Relaxed structures from a DFT study of Rh on Al's site in YAl3N4 (Cm)

They can include metastable forms and reference structures, such as a clean host or a free molecule. Learned potentials proposed many of the starting structures, and made any amorphous part.

A periodic cell (Al26N36RhY9, charge +1, atomic moments summing to 0.8 μB), relaxed in r2SCAN with forces of up to 0.20 eV/Å left:
72
Lattice="0 -9.8123 0 9.1326 0 5.0285 -8.6343 -4.9061 5.0669" pbc="T T T"
N 0.161 -8.119 1.283
N 0.143 -4.882 1.345
N 0.167 -1.627 1.337
Al 1.869 -8.146 2.003
Al 1.872 -1.625 2.05
Al 1.851 -4.896 2.08
Al -1.31 -8.074 2.394
Al -1.35 -4.881 2.439
Al -1.314 -1.672 2.421
N -1.146 -9.747 3.333
N 4.701 -8.179 3.429
N -1.238 -6.498 3.44
N 4.716 -4.913 3.428
N 4.713 -1.656 3.42
N -1.222 -3.257 3.454
N 1.263 -8.069 3.857
N -4.604 -9.812 3.963
N -4.64 -6.542 3.959
N 1.294 -4.894 3.957
N -4.633 -3.284 3.968
N 1.295 -1.713 3.967
Al -5.493 -11.455 4.485
Al -5.502 -8.18 4.484
Al 6.31 -8.188 4.467
Al 0.361 -6.481 4.467
Al -5.525 -4.914 4.468
Al 6.317 -4.913 4.461
Al 0.37 -3.312 4.51
Al 6.321 -1.638 4.456
Rh 0.391 -9.79 4.575
Y -2.661 -9.84 5.009
Y 3.179 -8.176 5.008
Y 3.229 -4.911 5.039
Y 3.232 -1.641 5.042
Y -8.611 -8.163 5.056
Y -2.73 -6.564 5.058
Y -2.726 -3.298 5.063
N -2.562 -11.45 6.385
N 3.377 -9.802 6.367
N -2.552 -8.232 6.381
N 3.363 -6.562 6.367
N -2.565 -4.933 6.406
N 3.368 -3.272 6.383
N -5.798 -11.429 6.512
N -5.808 -8.172 6.524
N 6.05 -8.171 6.509
N 0.102 -6.563 6.507
N -5.814 -4.897 6.522
N 6.023 -4.9 6.494
N 0.098 -3.297 6.528
N 6.046 -1.628 6.515
N 0.13 -9.874 6.655
Al 5.078 -9.8 7.111
Al 5.062 -6.541 7.122
Al 5.066 -3.273 7.132
Al -0.886 -11.514 7.174
Al -0.874 -8.166 7.168
Al -0.866 -4.929 7.153
Al -4.04 -11.442 7.507
Al 1.954 -9.832 7.537
Al -4.038 -8.201 7.503
Al 1.892 -6.556 7.489
Al -4.043 -4.914 7.518
Al 1.892 -3.285 7.498
N 2.044 -11.467 8.482
N 2.024 -8.192 8.48
N 1.995 -4.924 8.474
N -1.444 -11.466 9.022
N -1.424 -8.181 9.021
N -1.434 -4.915 9.015
Y 0.496 -14.702 10.089
Y 0.512 -11.393 10.05

A periodic cell (Al26N36RhY9, charge +1, atomic moments summing to 2.6 μB), relaxed in r2SCAN with forces of up to 0.24 eV/Å left:
72
Lattice="0 -9.8123 0 9.1326 0 5.0285 -8.6343 -4.9061 5.0669" pbc="T T T"
Y -0.012 -9.815 0.021
N 0.185 -8.133 1.318
N 0.142 -4.908 1.341
N 0.184 -1.68 1.319
Al 1.896 -8.151 2.016
Al 1.894 -1.662 2.016
Al 1.853 -4.906 2.079
Al -1.321 -8.098 2.387
Al -1.361 -4.906 2.431
Al -1.322 -1.711 2.388
N -1.162 -9.81 3.243
N 4.685 -8.164 3.443
N -1.245 -6.523 3.446
N 4.719 -4.907 3.43
N -1.244 -3.288 3.445
N 4.686 -1.648 3.442
N 1.218 -8.055 3.893
N 1.22 -1.758 3.896
N -4.573 -9.81 3.971
N -4.634 -6.53 3.962
N 1.292 -4.906 3.957
N -4.636 -3.281 3.964
Al -5.481 -11.444 4.486
Rh 0.407 -9.814 4.498
Al -5.483 -8.179 4.487
Al 6.308 -8.176 4.47
Al 0.343 -6.465 4.495
Al -5.525 -4.907 4.471
Al 6.318 -4.907 4.463
Al 0.343 -3.35 4.495
Al 6.31 -1.635 4.469
Y 3.162 -11.452 5.031
Y -2.611 -9.813 4.996
Y 3.162 -8.174 5.031
Y 3.231 -4.908 5.038
Y -2.732 -13.089 5.071
Y -2.732 -6.535 5.072
N -2.547 -11.418 6.382
N 3.392 -9.814 6.369
N -2.548 -8.209 6.384
N 3.36 -6.556 6.372
N -2.566 -4.906 6.423
N 3.359 -3.258 6.374
N -5.789 -11.433 6.518
N -5.789 -8.19 6.518
N 6.045 -8.168 6.505
N 0.106 -6.54 6.522
N -5.812 -4.907 6.533
N 6.016 -4.905 6.489
N 0.106 -3.277 6.522
N 6.045 -1.643 6.505
N 0.164 -9.814 6.687
Al 5.089 -9.811 7.111
Al 5.062 -6.541 7.124
Al 5.061 -3.27 7.126
Al -0.864 -11.471 7.169
Al -0.864 -8.157 7.171
Al -0.864 -4.908 7.165
Al -4.028 -11.428 7.507
Al 1.952 -9.813 7.542
Al -4.03 -8.198 7.509
Al 1.896 -6.54 7.507
Al -4.044 -4.906 7.533
Al 1.894 -3.273 7.509
N 2.053 -11.45 8.489
N 2.052 -8.175 8.489
N 1.986 -4.907 8.493
N -1.436 -11.457 9.021
N -1.435 -8.168 9.024
N -1.439 -4.905 9.026
Y 0.519 -11.428 10.052
Y 0.521 -8.197 10.056

A periodic cell (Al26N36RhY9, charge +3, atomic moments summing to 0.9 μB), relaxed in r2SCAN with forces of up to 0.27 eV/Å left:
72
Lattice="0 -9.8123 0 9.1326 0 5.0285 -8.6343 -4.9061 5.0669" pbc="T T T"
Y -0.014 -9.808 0.012
N 0.144 -4.908 1.338
N 0.193 -8.167 1.377
N 0.187 -1.642 1.374
Al 1.949 -8.188 1.959
Al 1.942 -1.624 1.961
Al 1.859 -4.907 2.072
Al -1.332 -8.083 2.414
Al -1.362 -4.906 2.428
Al -1.335 -1.726 2.415
N -1.136 -9.811 3.379
N 4.704 -8.166 3.43
N 4.728 -4.908 3.416
N 4.701 -1.649 3.431
N -1.231 -6.521 3.455
N -1.229 -3.291 3.452
N -4.636 -9.811 3.935
N 1.197 -8.203 3.885
N -4.651 -6.538 3.94
N -4.651 -3.272 3.941
N 1.2 -1.611 3.888
N 1.302 -4.906 3.953
Al -5.524 -4.907 4.432
Al 6.33 -4.906 4.449
Al -5.506 -11.452 4.461
Al -5.508 -8.171 4.462
Al 6.322 -8.182 4.458
Al 0.327 -6.457 4.511
Al 0.328 -3.356 4.51
Al 6.321 -1.632 4.458
Rh 0.378 -9.812 4.578
Y -2.72 -9.815 5.018
Y 3.192 -8.165 5.014
Y 3.255 -4.906 5.04
Y 3.19 -1.643 5.016
Y -8.61 -11.451 5.053
Y -8.607 -8.175 5.056
Y -2.755 -6.528 5.055
Y -2.753 -3.288 5.054
N 3.402 -9.81 6.328
N -2.55 -11.429 6.371
N -2.553 -8.202 6.372
N 3.363 -6.565 6.362
N -2.545 -4.908 6.403
N 3.362 -3.248 6.364
N -5.794 -11.442 6.515
N 0.17 -9.815 6.54
N -5.798 -8.182 6.513
N 6.068 -8.179 6.512
N 0.113 -6.542 6.499
N -5.772 -4.908 6.493
N 6.024 -4.905 6.48
N 0.115 -3.274 6.5
N 6.065 -1.631 6.511
Al 5.093 -9.811 7.095
Al 5.064 -6.54 7.115
Al 5.064 -3.27 7.115
Al -0.893 -11.533 7.167
Al -0.895 -8.095 7.167
Al -0.855 -4.908 7.152
Al -4.025 -11.432 7.506
Al 2.019 -9.812 7.544
Al -4.029 -8.194 7.507
Al 1.893 -6.54 7.489
Al -4.008 -4.907 7.523
Al 1.892 -3.274 7.491
N 2.01 -11.445 8.47
N 2.011 -8.181 8.468
N 1.974 -4.908 8.477
N -1.414 -11.457 9.007
N -1.412 -8.168 9.01
N -1.429 -4.907 9.012

A periodic cell (Al26N36RhY9, atomic moments summing to 1.7 μB), relaxed in r2SCAN with forces of up to 0.18 eV/Å left:
72
Lattice="0 -9.8123 0 9.1326 0 5.0285 -8.6343 -4.9061 5.0669" pbc="T T T"
Y 0.119 -9.817 0.097
N 0.091 -8.102 1.355
N 0.126 -4.91 1.368
N 0.09 -1.719 1.353
Al 1.79 -8.131 2.081
Al 1.834 -4.909 2.095
Al 1.788 -1.689 2.082
Al -1.368 -8.155 2.463
Al -1.352 -4.911 2.482
Al -1.366 -1.663 2.464
N -1.179 -9.815 3.402
N 4.797 -8.044 3.42
N 4.718 -4.907 3.432
N 4.794 -1.768 3.418
N -1.254 -6.54 3.499
N -1.254 -3.282 3.499
N -4.638 -9.815 3.946
N 7.314 -9.813 4.038
N 1.296 -8.164 3.954
N -4.629 -6.534 3.978
N 1.28 -4.907 3.967
N -4.629 -3.286 3.976
N 1.293 -1.652 3.954
Al -5.557 -4.908 4.421
Al -5.513 -11.451 4.469
Al 0.418 -9.814 4.455
Al -5.513 -8.18 4.468
Al 6.395 -8.176 4.461
Al 0.393 -6.545 4.487
Al 6.333 -4.906 4.457
Al 0.391 -3.273 4.488
Al 6.395 -1.637 4.46
Y -2.688 -9.809 4.979
Y 3.262 -8.177 4.992
Y 3.219 -4.911 5.044
Y 3.257 -1.648 4.994
Y -2.721 -13.122 5.145
Y -2.722 -6.495 5.146
N 3.366 -9.818 6.339
N -2.547 -11.41 6.358
N -2.548 -8.209 6.357
N 3.371 -6.563 6.371
N -6.115 -4.91 6.403
N 3.37 -3.26 6.371
N -5.821 -11.441 6.52
N 0.124 -9.812 6.494
N -5.821 -8.189 6.52
N 6.019 -8.174 6.502
N 0.123 -6.555 6.515
N 6.028 -4.909 6.5
N 0.123 -3.257 6.515
N 6.021 -1.645 6.503
N -2.439 -4.902 6.584
Al -0.848 -11.429 7.125
Al 5.056 -9.817 7.103
Al -0.849 -8.192 7.124
Al 5.07 -6.545 7.133
Al 5.069 -3.273 7.129
Al -0.727 -4.906 7.25
Al -4.032 -11.39 7.469
Al 1.899 -9.816 7.464
Al -4.032 -8.238 7.469
Al 1.885 -6.567 7.471
Rh -4.22 -4.908 7.452
Al 1.886 -3.252 7.473
N 1.968 -4.91 8.421
N 2.022 -11.444 8.466
N 2.021 -8.187 8.465
N -1.4 -11.427 8.995
N -1.4 -8.196 8.994
Y 0.516 -11.422 10.071
Y 0.515 -8.21 10.069

A periodic cell (Al26N36RhY9, atomic moments summing to 3.5 μB), relaxed in r2SCAN with forces of up to 0.15 eV/Å left:
72
Lattice="0 -9.8123 0 9.1326 0 5.0285 -8.6343 -4.9061 5.0669" pbc="T T T"
Y 0.091 -0.004 0.059
N 0.099 -8.126 1.349
N 0.099 -1.694 1.349
N 0.134 -4.91 1.366
Al 1.797 -8.144 2.081
Al 1.839 -4.908 2.096
Al 1.797 -1.671 2.082
Al -1.357 -8.165 2.466
Al -1.346 -4.91 2.475
Al -1.357 -1.656 2.467
N -1.187 -9.816 3.418
N 4.723 -4.909 3.414
N 4.782 -8.029 3.473
N -1.237 -6.543 3.477
N -1.237 -3.279 3.478
N 4.784 -1.788 3.472
N 1.289 -1.646 3.95
N -4.627 -9.813 3.966
N 1.29 -8.167 3.95
N -4.646 -6.534 3.96
N 1.283 -4.907 3.966
N -4.647 -3.281 3.959
N 7.271 0 4.004
Al -5.563 -4.907 4.424
Al 6.329 -4.907 4.449
Al -5.516 -11.448 4.473
Al 0.415 -9.814 4.457
Al -5.515 -8.179 4.472
Al 6.38 -8.169 4.497
Al 0.393 -6.542 4.484
Al 0.392 -3.274 4.485
Al 6.38 -1.645 4.495
Y -2.681 -9.815 5.015
Y 3.246 -8.19 5.01
Y 3.231 -4.908 5.03
Y 3.245 -1.626 5.008
Y -2.736 -6.506 5.088
Y -2.738 -3.308 5.086
N -2.549 -11.442 6.374
N 3.365 -9.816 6.375
N -2.549 -8.187 6.373
N 3.366 -6.555 6.37
N -6.07 -4.908 6.382
N 3.366 -3.261 6.369
N -5.823 -11.445 6.522
N 0.117 -9.814 6.498
N -5.823 -8.183 6.522
N 6.027 -8.176 6.518
N 0.132 -6.563 6.515
N -2.409 -4.907 6.455
N 6.028 -4.908 6.495
N 0.132 -3.252 6.516
N 6.027 -1.639 6.518
Al -0.848 -11.443 7.131
Al 5.062 -9.815 7.126
Al -0.848 -8.185 7.13
Al 5.064 -6.543 7.122
Al 5.064 -3.272 7.12
Al -0.733 -4.908 7.209
Al -4.036 -11.403 7.477
Al 1.886 -9.815 7.479
Al -4.036 -8.227 7.477
Al 1.885 -6.562 7.473
Rh -4.157 -4.905 7.498
Al 1.886 -3.256 7.473
N 1.964 -4.909 8.418
N 2.018 -11.446 8.47
N 2.018 -8.185 8.47
N -1.401 -11.435 9.003
N -1.401 -8.192 9.002
Y 0.519 -11.428 10.077
Y 0.519 -8.204 10.077

A periodic cell (Al26N36RhY9, charge +2), relaxed in r2SCAN with forces of up to 0.33 eV/Å left:
72
Lattice="0 -9.8123 0 9.1326 0 5.0285 -8.6343 -4.9061 5.0669" pbc="T T T"
Y 0.048 -9.817 0.081
N 0.114 -8.134 1.364
N 0.147 -4.908 1.425
N 0.114 -1.683 1.367
Al 1.783 -8.073 2.123
Al 1.856 -4.906 2.139
Al 1.784 -1.738 2.122
Al -1.344 -8.148 2.511
Al -1.358 -4.907 2.507
Al -1.346 -1.665 2.512
N -1.165 -9.813 3.426
N 4.772 -4.906 3.423
N 4.925 -8 3.498
N 4.927 -1.811 3.494
N -1.289 -6.529 3.56
N -1.29 -3.285 3.561
N -4.598 -9.81 3.944
N -4.606 -6.545 3.941
N -4.606 -3.263 3.939
N 1.306 -8.154 3.97
N 1.293 -4.905 4.002
N 1.31 -1.656 3.971
Al -5.535 -4.907 4.293
Al -5.476 -11.439 4.44
Al -5.477 -8.183 4.44
Al 0.429 -9.813 4.471
Al 0.385 -6.533 4.497
Al 6.387 -4.905 4.472
Al 0.387 -3.279 4.496
Al 6.457 -8.07 4.567
Al 6.458 -1.742 4.565
Y -2.66 -9.813 4.998
Y 3.294 -8.172 4.979
Y 3.256 -4.911 5.041
Y 3.298 -1.641 4.978
Y -8.544 -11.403 5.074
Y -8.541 -8.225 5.075
Y -2.776 -6.408 5.223
Y -2.777 -3.413 5.223
N -2.548 -11.486 6.341
N 3.395 -9.815 6.325
N -2.549 -8.145 6.341
N -6.041 -4.905 6.342
N -4.633 -4.909 6.323
N 3.392 -6.568 6.366
N 3.393 -3.25 6.363
N -5.801 -11.449 6.541
N 0.118 -9.812 6.485
N -5.801 -8.175 6.542
N 6.073 -8.169 6.514
N 0.095 -6.549 6.515
N 6.047 -4.906 6.495
N 0.096 -3.263 6.513
N 6.072 -1.643 6.514
Al -0.836 -11.425 7.134
Al 5.089 -9.812 7.105
Al -0.837 -8.2 7.135
Al 5.106 -6.551 7.121
Al 5.106 -3.261 7.119
Al -0.469 -4.905 7.313
Al 1.915 -9.813 7.449
Al -4.013 -11.391 7.478
Al -4.013 -8.236 7.478
Al 1.915 -6.598 7.458
Al 1.915 -3.215 7.457
Rh -3.461 -4.903 7.725
N 1.89 -4.906 8.376
N 2.044 -11.431 8.455
N 2.043 -8.195 8.455
N -1.312 -11.402 9.009
N -1.31 -8.221 9.01
N -1.427 -4.905 8.998

A periodic cell (Al26N36RhY9, charge +2, atomic moments summing to 1.7 μB), relaxed in r2SCAN with forces of up to 0.17 eV/Å left:
72
Lattice="0 -9.8123 0 9.1326 0 5.0285 -8.6343 -4.9061 5.0669" pbc="T T T"
Y 0.069 -9.813 0.105
N 0.113 -8.118 1.368
N 0.122 -4.908 1.433
N 0.112 -1.696 1.37
Al 1.795 -8.082 2.115
Al 1.834 -4.907 2.143
Al 1.795 -1.729 2.115
Al -1.345 -8.141 2.515
Al -1.376 -4.907 2.528
Al -1.347 -1.673 2.516
N -1.146 -9.813 3.412
N 4.958 -7.993 3.429
N 4.748 -4.907 3.435
N 4.966 -1.818 3.422
N -1.316 -6.532 3.582
N -1.317 -3.282 3.581
N -4.6 -9.809 3.928
N -4.621 -6.55 3.938
N -4.622 -3.257 3.936
N 1.315 -8.148 3.972
N 1.272 -4.905 4.006
N 1.318 -1.663 3.973
Al -5.526 -4.906 4.342
Al -5.481 -11.431 4.434
Al -5.482 -8.19 4.435
Al 0.44 -9.813 4.47
Al 0.371 -6.538 4.502
Al 6.369 -4.905 4.483
Al 0.37 -3.274 4.503
Al 6.463 -8.061 4.583
Al 6.467 -1.749 4.581
Y 3.318 -8.174 4.941
Y 3.324 -1.641 4.938
Y -2.651 -9.818 4.967
Y -8.548 -11.392 5.072
Y -8.546 -8.235 5.073
Y 3.229 -4.911 5.053
Y -2.813 -6.398 5.264
Y -2.818 -3.42 5.261
N -2.559 -11.464 6.334
N 3.389 -9.816 6.291
N -2.559 -8.17 6.332
N -4.587 -4.905 6.329
N 3.388 -3.229 6.348
N 3.39 -6.587 6.35
N -6.03 -4.906 6.383
N -5.811 -11.436 6.531
N 0.116 -9.813 6.484
N -5.812 -8.189 6.533
N 6.064 -8.167 6.509
N 0.101 -6.561 6.521
N 6.031 -4.905 6.501
N 0.103 -3.253 6.522
N 6.064 -1.646 6.508
Al -0.846 -11.42 7.13
Al 5.078 -9.812 7.094
Al -0.846 -8.207 7.13
Al 5.095 -6.549 7.127
Al 5.093 -3.261 7.126
Al -0.391 -4.907 7.332
Al 1.914 -9.813 7.43
Al -4.035 -11.362 7.454
Al -4.035 -8.267 7.452
Al 1.924 -6.611 7.459
Al 1.923 -3.201 7.458
Rh -3.292 -4.904 7.791
N 1.879 -4.906 8.369
N 2.042 -11.421 8.453
N 2.042 -8.205 8.452
N -1.325 -11.395 9.013
N -1.323 -8.227 9.013
N -1.4 -4.904 9.021

A periodic cell (Al26N36RhY9, charge +4), relaxed in r2SCAN with forces of up to 0.78 eV/Å left:
72
Lattice="0 -9.8123 0 9.1326 0 5.0285 -8.6343 -4.9061 5.0669" pbc="T T T"
N 0.192 -8.185 1.375
N 0.152 -4.91 1.421
N 0.191 -1.63 1.374
N 2.886 -9.813 1.904
Al 1.86 -4.907 2.129
Al 1.808 -8.012 2.207
Al 1.808 -1.8 2.206
Al -1.295 -8.147 2.532
Al -1.35 -4.908 2.499
Al -1.294 -1.671 2.533
Rh 4.962 -9.811 2.808
N -1.159 -9.815 3.422
N 4.788 -4.906 3.406
N 4.839 -7.965 3.535
N 4.845 -1.848 3.528
N -1.301 -6.527 3.559
N -1.303 -3.291 3.561
Al -5.512 -4.907 3.702
N -4.569 -9.811 3.927
N -4.581 -6.53 3.903
N -4.587 -3.275 3.897
N 1.281 -8.135 4.015
N 1.302 -4.906 4.002
N 1.28 -1.677 4.012
Al -5.469 -11.435 4.418
Al -5.466 -8.186 4.418
Al 6.405 -4.905 4.449
Al 0.422 -9.812 4.489
Al 6.407 -8.012 4.512
Al 0.376 -6.519 4.497
Al 0.375 -3.293 4.498
Al 6.409 -1.799 4.51
Y -2.648 -9.818 5.011
Y 3.279 -4.908 5.03
Y 3.247 -1.668 5.047
Y -8.527 -11.428 5.088
Y 8.93 -9.811 5.136
Y -8.525 -8.204 5.09
Y 3.247 -8.142 5.055
Y -2.775 -6.386 5.23
Y -2.786 -3.428 5.223
N -2.56 -11.515 6.342
N 3.419 -9.814 6.341
N -2.559 -8.118 6.34
N -4.645 -4.906 6.284
N 3.406 -3.305 6.444
N -5.794 -11.445 6.529
N 0.11 -9.812 6.485
N -5.795 -8.18 6.528
N 6.135 -8.181 6.462
N 0.096 -6.556 6.494
N 3.402 -6.506 6.454
N 6.075 -4.906 6.468
N 0.103 -3.253 6.494
N 6.138 -1.631 6.463
Al -0.839 -11.422 7.124
Al 5.13 -9.813 7.087
Al -0.838 -8.205 7.125
Al 5.187 -6.576 7.08
Al 5.186 -3.235 7.076
Al -0.253 -4.904 7.327
Al 1.859 -12.965 7.44
Al 1.855 -6.66 7.443
Al -4.037 -11.377 7.462
Al 1.912 -9.813 7.456
Al -4.038 -8.251 7.46
N 1.718 -4.908 8.367
N 2.041 -11.418 8.454
N 2.042 -8.209 8.454
N -1.612 -4.904 8.77
N -1.297 -11.406 8.993
N -1.295 -8.216 8.994

A periodic cell (Al26N36RhY9, charge +4, atomic moments summing to 1.6 μB), relaxed in r2SCAN with forces of up to 0.46 eV/Å left:
72
Lattice="0 -9.8123 0 9.1326 0 5.0285 -8.6343 -4.9061 5.0669" pbc="T T T"
Y -0.176 -9.814 0.121
N 0.196 -8.174 1.383
N 0.125 -4.908 1.428
N 0.197 -1.642 1.382
N 2.941 -9.813 1.969
Al 1.835 -4.906 2.131
Al 1.808 -8.003 2.221
Al 1.808 -1.809 2.221
Al -1.295 -8.141 2.539
Al -1.372 -4.909 2.52
Al -1.294 -1.679 2.538
Rh 5.131 -9.808 2.88
N -1.136 -9.816 3.409
N 4.77 -4.906 3.412
N 4.898 -1.87 3.445
N 4.891 -7.938 3.454
N -1.324 -6.53 3.584
N -1.324 -3.289 3.585
Al -5.524 -4.903 3.727
N -4.58 -9.809 3.915
N -4.601 -6.531 3.897
N -4.6 -3.271 3.892
N 1.296 -8.124 4.03
N 1.281 -4.905 4.003
N 1.296 -1.686 4.03
Al -5.477 -11.43 4.409
Al -5.477 -8.19 4.409
Al 0.437 -9.812 4.494
Al 6.416 -8.006 4.533
Al 0.363 -6.521 4.511
Al 6.388 -4.904 4.453
Al 0.363 -3.29 4.511
Al 6.421 -1.802 4.531
Y -2.645 -9.815 4.975
Y 3.297 -8.149 5.004
Y 3.256 -4.908 5.031
Y 3.3 -1.669 4.997
Y -8.529 -11.416 5.086
Y -8.529 -8.212 5.086
Y -2.81 -6.404 5.264
Y -2.818 -3.414 5.259
N -2.569 -11.483 6.329
N 3.413 -9.818 6.317
N -2.568 -8.149 6.328
N -4.659 -4.906 6.292
N 3.399 -6.531 6.425
N 3.401 -3.284 6.421
N -5.813 -11.437 6.527
N 0.111 -9.812 6.482
N -5.813 -8.188 6.527
N 6.126 -8.177 6.468
N 0.091 -6.562 6.502
N 6.057 -4.906 6.473
N 0.096 -3.247 6.503
N 6.129 -1.635 6.468
Al -0.849 -11.413 7.118
Al 5.12 -9.813 7.082
Al -0.848 -8.213 7.118
Al 5.173 -6.576 7.085
Al 5.174 -3.235 7.081
Al -0.232 -4.905 7.334
Al 1.861 -12.952 7.422
Al -4.056 -11.345 7.442
Al 1.909 -9.816 7.437
Al -4.056 -8.282 7.44
Al 1.859 -6.676 7.426
N 2.036 -11.414 8.449
N 2.036 -8.216 8.448
N 1.712 -4.909 8.352
N -1.566 -4.903 8.82
N -1.307 -11.398 8.991
N -1.305 -8.222 8.99

A periodic cell (Al26N36RhY9, charge -2, atomic moments summing to 1.7 μB), relaxed in r2SCAN with forces of up to 0.21 eV/Å left:
72
Lattice="0 -9.8123 0 9.1326 0 5.0285 -8.6343 -4.9061 5.0669" pbc="T T T"
Y 0.145 -0.005 0.086
N 0.068 -8.104 1.365
N 0.133 -4.911 1.392
N 0.068 -1.719 1.364
Al 1.797 -8.166 2.07
Al 1.851 -4.909 2.107
Al 1.797 -1.652 2.069
Al -1.373 -8.154 2.489
Al -1.356 -4.91 2.503
Al -1.372 -1.664 2.49
N -1.198 -9.815 3.437
N 4.743 -4.908 3.429
N 4.842 -8.03 3.511
N -1.265 -6.533 3.515
N -1.264 -3.287 3.514
N 4.841 -1.783 3.509
N 1.255 -8.165 3.946
N -4.65 -6.539 3.94
N -4.651 -3.28 3.942
N 1.255 -1.65 3.944
N -4.638 -9.814 3.959
N 1.289 -4.907 3.979
Al -5.573 -4.909 4.39
Al -5.51 -11.456 4.467
Al 0.401 -9.814 4.464
Al -5.509 -8.173 4.465
Al 6.405 -8.188 4.47
Al 0.378 -6.543 4.501
Al 6.356 -4.907 4.455
Al 0.377 -3.274 4.501
Al 6.404 -1.625 4.469
Y 3.258 -8.209 4.935
Y 3.256 -1.609 4.932
Y -2.699 -9.813 5.021
Y 3.246 -4.908 5.035
Y -8.6 -11.425 5.063
Y -8.599 -8.21 5.062
Y -2.759 -13.146 5.177
Y -2.76 -6.48 5.179
N -6.277 -4.91 6.221
N 3.38 -9.816 6.348
N 3.376 -6.579 6.335
N 3.377 -3.236 6.337
N -2.529 -11.418 6.385
N -2.529 -8.209 6.386
N -5.817 -11.446 6.524
N 0.136 -9.813 6.503
N -5.816 -8.185 6.524
N 6.038 -8.18 6.536
N 0.153 -6.576 6.517
N -2.385 -4.906 6.506
N 6.026 -4.908 6.499
N 0.153 -3.239 6.516
N 6.038 -1.636 6.537
Al -0.831 -11.442 7.134
Al 5.066 -9.815 7.111
Al -0.831 -8.185 7.136
Al 5.063 -6.563 7.119
Al 5.064 -3.252 7.119
Al -0.742 -4.907 7.227
Rh -4.452 -4.903 7.309
Al 1.899 -6.57 7.446
Al 1.9 -3.246 7.448
Al -3.997 -11.435 7.523
Al 1.913 -9.815 7.462
Al -3.997 -8.193 7.522
N 1.964 -4.909 8.364
N 2.024 -11.442 8.469
N 2.024 -8.187 8.467
N -1.358 -11.419 9.008
N -1.359 -8.206 9.01
N -1.298 -4.907 9.1

A periodic cell (Al26N36RhY9, charge -4), relaxed in r2SCAN with forces of up to 0.27 eV/Å left:
72
Lattice="0 -9.8123 0 9.1326 0 5.0285 -8.6343 -4.9061 5.0669" pbc="T T T"
N 0.038 -8.079 1.366
N 0.09 -4.928 1.415
N 0.122 -1.673 1.411
Al 1.803 -8.171 2.033
Al 1.826 -4.929 2.094
Al 1.929 -1.561 2.095
Rh 4.083 -0.455 2.277
Al -1.39 -8.152 2.495
Al -1.401 -4.925 2.51
Al -1.324 -1.671 2.538
N 4.759 -4.814 3.359
N -1.23 -9.799 3.461
N -1.291 -6.539 3.521
N -1.31 -3.316 3.538
N 4.814 -7.849 3.596
N 4.947 -1.842 3.673
N -4.633 -9.837 3.939
N 1.23 -8.173 3.92
N -4.682 -6.565 3.878
N -4.659 -3.28 3.894
N 7.356 -9.78 4.05
N 1.289 -4.921 3.984
N 1.142 -1.678 3.989
Al -5.512 -11.474 4.448
Al -5.524 -8.202 4.435
Al -5.57 -4.909 4.36
Al 6.377 -4.865 4.409
Al 0.375 -9.824 4.468
Al 6.385 -8.156 4.46
Al 0.357 -6.554 4.502
Al 0.337 -3.299 4.521
Al 6.487 -1.622 4.558
Y 3.235 -8.284 4.891
Y 3.198 -1.626 4.864
Y -2.72 -9.796 5.049
Y 3.287 -4.948 4.991
Y -8.6 -11.409 5.053
Y -8.488 -8.191 5.131
Y -8.436 -14.704 5.161
Y -2.833 -13.186 5.231
Y -2.837 -6.473 5.188
N -6.28 -4.785 6.103
N 3.39 -9.879 6.343
N 3.355 -6.627 6.289
N 3.378 -3.272 6.298
N -2.524 -11.419 6.381
N -5.908 -8.276 6.412
N -2.498 -8.187 6.402
N -5.828 -11.446 6.508
N 0.137 -9.814 6.5
N 6.034 -8.196 6.535
N 0.171 -6.592 6.512
N -2.345 -4.931 6.485
N 6.002 -4.922 6.467
N 0.151 -3.247 6.529
N 6.093 -1.648 6.577
Al -0.823 -11.444 7.124
Al 5.078 -9.848 7.098
Al 5.035 -6.593 7.078
Al 5.062 -3.254 7.089
Al -0.807 -8.172 7.157
Al -0.733 -4.92 7.234
Al 1.913 -9.842 7.444
Al 1.906 -6.593 7.416
Al 1.908 -3.273 7.419
Al -3.997 -11.372 7.526
Al -4.028 -8.05 7.487
N 1.959 -4.937 8.315
N 2.021 -8.217 8.427
N 2.023 -11.468 8.454
N -1.336 -11.391 8.989
N -1.25 -8.199 9.046
